| crystal | system | functional | remark | result |
|---|---|---|---|---|
| a-In–Ga–Zn–O with cation ratio In:Ga:Zn = 1:1:2 | Zn atom (bonded to 4 O at 1.91 to 2.05 Å), no defects, quench #6 | HSE06 on r2SCAN geometries | such values missed their lab check; a learned potential made the glass | quadrupole coupling C_Q of ⁶⁷Zn -17.8 MHz |
| a-In–Ga–Zn–O with cation ratio In:Ga:Zn = 2:1:2 | Zn atom (bonded to 5 O; 2.58 Å from the defect) at interstitial H (charge +1; as a hydroxyl; nearest metals Zn at 2.5 Å, Zn at 2.6 Å, In at 2.8 Å, Zn at 2.9 Å and Zn at 3.0 Å) | HSE06 on r2SCAN geometries | such values missed their lab check; a learned potential made the glass | quadrupole coupling C_Q of ⁶⁷Zn 12.5 MHz |
| amorphous InGaZnO4 of low density (5.24 g/cm³) | Zn atom (bonded to 4 O; 3.67 Å from the defect) at interstitial H (charge -1; as a hydroxyl; nearest metals Zn at 2.4 Å, Zn at 2.5 Å, Zn at 2.6 Å, In at 3.1 Å and Ga at 3.3 Å) | HSE06 on r2SCAN geometries | such values missed their lab check; a learned potential made the glass; metals trap two of the electrons, and in HSE06 such forms are almost never as stable as charge +1; includes a lasting rearrangement of the glass | quadrupole coupling C_Q of ⁶⁷Zn -27.8 MHz |
| a-In–Ga–Zn–O with cation ratio In:Ga:Zn = 4:2:3 | Zn atom (bonded to 5 O at 2.00 to 2.26 Å), no defects, quench #5 | HSE06 on r2SCAN geometries | such values missed their lab check; a learned potential made the glass | quadrupole coupling C_Q of ⁶⁷Zn 21.2 MHz |
| a-In–Ga–Zn–O with cation ratio In:Ga:Zn = 5:1:6 | Zn atom (bonded to 4 O at 1.95 to 2.05 Å), no defects, quench #1 | DFT (r2SCAN) | such values missed their lab check; a learned potential made the glass | quadrupole coupling C_Q of ⁶⁷Zn 21.1 MHz; field-gradient asymmetry η 0.43 |
| amorphous indium zinc oxide with an atomic In:Zn ratio of 1:3 | Zn atom (bonded to 5 O; 3.68 Å from the defect) at interstitial H (charge -1; as a hydroxyl; nearest metals In at 2.4 Å, Zn at 2.5 Å, Zn at 2.6 Å, Zn at 2.8 Å and Zn at 2.9 Å) | LAK on r2SCAN geometries | such values missed their lab check; a learned potential made the glass; it may ionize in a larger cell; metals trap two of the electrons, and in HSE06 such forms are almost never as stable as charge +1; includes a lasting rearrangement of the glass | quadrupole coupling C_Q of ⁶⁷Zn -14.0 MHz |
| amorphous gallium zinc oxide with an atomic Ga:Zn ratio of 1:5 | Zn atom (bonded to 4 O at 1.87 to 2.04 Å), no defects, quench #2 | DFT (r2SCAN) | such values missed their lab check; a learned potential made the glass | quadrupole coupling C_Q of ⁶⁷Zn -18.6 MHz; field-gradient asymmetry η 0.71 |
| a-In–Ga–Zn–O with cation ratio In:Ga:Zn = 3:1:2 | Zn atom (bonded to 4 O; 3.30 Å from the defect) at an O vacancy holding one H (charge +1; as H on metal; the missing O was bonded to 3 In and 1 Zn; nearest metals Zn at 2.0 Å, In at 2.2 Å, In at 2.5 Å, In at 2.5 Å and In at 3.6 Å) | DFT (r2SCAN) | such values missed their lab check; a learned potential made the glass | quadrupole coupling C_Q of ⁶⁷Zn 19.1 MHz; field-gradient asymmetry η 0.81 |
| amorphous indium zinc oxide with an atomic In:Zn ratio of 1:5 | Zn atom (bonded to 4 O at 1.91 to 2.03 Å), no defects, quench #1 | r2SCAN with semicore states | such values missed their lab check; a learned potential made the glass | quadrupole coupling C_Q of ⁶⁷Zn 23.5 MHz |
| amorphous Ga-Zn oxide (Ga:Zn = 1:2) | Zn atom (bonded to 4 O; 3.99 Å from the defect) at an O vacancy (charge 0; the missing O was bonded to 4 Zn; nearest metals Zn at 1.5 Å, Zn at 1.5 Å, Zn at 1.8 Å, Ga at 2.9 Å and Zn at 3.0 Å) | DFT (r2SCAN) | such values missed their lab check; a learned potential made the glass | quadrupole coupling C_Q of ⁶⁷Zn -15.0 MHz; field-gradient asymmetry η 0.69 |
| a-In–Ga–Zn–O with cation ratio In:Ga:Zn = 1:1:4 | Zn atom (bonded to 4 O at 2.00 to 2.07 Å), no defects, quench #1 | r2SCAN with semicore states | such values missed their lab check; a learned potential made the glass | quadrupole coupling C_Q of ⁶⁷Zn 17.3 MHz |
| a-In–Ga–Zn–O with cation ratio In:Ga:Zn = 1:3:2 | Zn atom (bonded to 4 O and 1 H; to 4 O without the defect; 1.76 Å from the defect) at interstitial H (charge -1; as H on metal; nearest metals Ga at 1.6 Å, Zn at 1.8 Å, Ga at 3.0 Å, Ga at 3.3 Å and Zn at 3.4 Å) | LAK on r2SCAN geometries | such values missed their lab check; a learned potential made the glass; usually not the lowest form at this charge | quadrupole coupling C_Q of ⁶⁷Zn -20.0 MHz |